Computed values

[transition-state theory on rev-vdW-DF2//r2SCAN+rVV10] bare Ru(0001) slab, (tert-butylimido)tris(dimethylamido)tantalum adsorbed, 1.01 nm² surface unit cell (remark: this method missed its lab check on desorption; crowded by its periodic images): Arrhenius E_des for intact molecular desorption at 250 °C = 3.30 eV, log10 of the first-order rate constant for molecular desorption in s⁻¹ at 150 °C = -15.7, log10 of the first-order rate constant for molecular desorption in s⁻¹ at 250 °C = -8.1, log10 of the first-order rate constant for molecular desorption in s⁻¹ at 350 °C = -3.1, log10 of the first-order rate constant for molecular desorption in s⁻¹ at 450 °C = 0.6
[DFT (r2SCAN)] wurtzite GaN (P63mc), F on N's site next to P on N's site, charge 0 (remark: such values missed their lab check, which had only other elements): Ga 2p binding energy shift relative to defect-free bulk in the initial-state approximation (single atom 3.8 Å from the defect centre) = 0.08 eV, Ga 2p binding energy shift relative to defect-free bulk in the initial-state approximation (single atom 4.2 Å from the defect centre) = 0.10 eV
[ωB97M-V//ωB97X-D3(BJ)] the gas-phase dissociation IrCp(CO) → Ir(CO) + Cp (remark: not checked against measurements; a ground state's spin is unsure): bond strength (BDE, 0 K) = 3.17 eV
[detailed balance with unit sticking on r2SCAN+rVV10//rev-vdW-DF2] c-[CH2CH2CH2CH2CH2CH2] adsorbed on RuAl(100) with Al termination (remark: the same calculation in rev-vdW-DF2 missed its lab check on binding energies): log10(kd/s⁻¹) for desorption at 200 °C = 10.8, log10(kd/s⁻¹) for desorption at 300 °C = 11.5, log10(kd/s⁻¹) for desorption at 400 °C = 11.9
[PBE0-D3(BJ)/SMD//B3LYP-D4] reaction in which aqueous peracetic acid oxidizes the germanium–hydrogen bond of the Ge(SiH3)F2-H cluster model for SiGe, 3 extra explicit H2O, [etchant] = 1 M, multistep oxidation, not the lowest path found (remark: this method missed its lab check; rough, as a constrained structure stands in for a saddle; ωB97M-V's barriers for Ge and SiGe are far above those from measured etch rates): Gibbs energy of activation at 25 °C taken as the largest increase from the reactants or any preceding minimum = 104.8 kJ/mol
[DFT (r2SCAN)] wurtzite-type AlN containing Zr at 6.25% of cation sites and charge-balancing cation vacancies at 2.08% of cation sites, (0001) film, +1% biaxial strain, one Al44Zr3N48 SQS (remark: not checked against measurements): longitudinal wave velocity along the c axis at constant electric displacement = 9.99 km s⁻¹
[PBE0-D3(BJ)/SMD//B3LYP-D4] aqueous cleavage of the Si-H bond of Si-H on the dimer of a nine-atom cage cut from Si(100) and capped with H (a cluster model of silicon) by OH⁻, 3 additional explicit water molecules, 1 M etchant, associative mechanism (remark: this method missed its lab check): relative Gibbs energy of the pre-reactive complex (25 °C, separated reactants as zero) = 30.6 kJ/mol, Gibbs free energy of the first transition state (Si-O bond formation) relative to the separated reactants at 25 °C = 55.6 kJ/mol, Gibbs energy change from the separated reactants to the first intermediate (adduct) at 25 °C = 33.7 kJ/mol, relative free energy of TS2 at 25 °C (Si-H cleavage, separated reactants taken as zero) = 70.4 kJ/mol, second-intermediate free energy referenced to the free reactants (bond broken, entering group bonded to the centre, 25 °C) = 57.4 kJ/mol, product-complex free energy at 25 °C, referenced to the free reactants = -51.6 kJ/mol
[r2SCAN+rVV10] SiMeCl3 adsorbed on α-cristobalite SiO2(101) with 4.9 single silanols per nm², 0.61 intact molecules per nm²: net Bader charge of the adsorbate = 0.03 e, vacuum level shift ΔE_vac due to adsorption = -0.05 eV
[r2SCAN-D4//ωB97X-D3(BJ)] the gas-phase dissociation BMe(OH) → B(OH) + CH3 (remark: not checked against measurements): bond strength (BDE, 0 K) = 2.56 eV
[LC-ωPBE-D3(BJ)/SMD//B3LYP-D4] solution-phase oxidation by HO2⁻ of the Si–Si linkage in SiH2(OH)–Si(SiH3)3 (a cluster mimicking silicon, with water as solvent), 3 additional explicit water molecules, 1 M etchant, stepwise oxidation (remark: this method missed its lab check): Gibbs energy of activation at 25 °C taken as the largest increase from the reactants or any preceding minimum = 50.5 kJ/mol, common logarithm of the transition-state theory (TST) rate per bond per second in 1 molar etchant at 25 °C = 3.9
[DFT (r2SCAN)] amorphous 3:2:1 indium-gallium-zinc oxide, O atom (bonded to 2 Ga and 1 Zn; 2.79 Å from the defect) at interstitial H (charge +1; as a hydroxyl; nearest metals Ga at 2.4 Å, In at 2.6 Å, Zn at 2.6 Å, Ga at 2.8 Å and In at 3.1 Å) (remark: not checked against measurements; a learned potential made the glass; without the cell's charged background, about 0.2 eV higher per unit of positive charge; with the core hole its sign may differ): initial-state ΔBE(O 1s) vs. the O mean in the defect-free film = -0.32 eV, initial-state O 1s core-level binding energy shift relative to the same atom in the defect-free structure = 0.10 eV
[transition-state theory on optB88-vdW//r2SCAN+rVV10] clean C54-TiSi2(001), reaction Hf(NMe2)4 → Hf(NMe2)3* + NMe2* (Hf(NMe2)4 = tetrakis(dimethylamido)hafnium) at a full inhibitor layer of aniline (bound by aniline → C6H6N* + H*; 4.5 per nm²), less one molecule per cell,, supercell area 1.57 nm², p_gas = 10 Pa (remark: not checked against measurements; other bonds change too; the product can fall back, so it assumes a further step that takes 1 s; the slab has a lower form; with estimated vibrations): log10 of the net rate per site in s⁻¹ at 150 °C, ignoring competing reactions = -16.5, log10 of the net rate per site in s⁻¹ at 250 °C, ignoring competing reactions = -16.9, log10 of the net rate per site in s⁻¹ at 350 °C, ignoring competing reactions = -17.2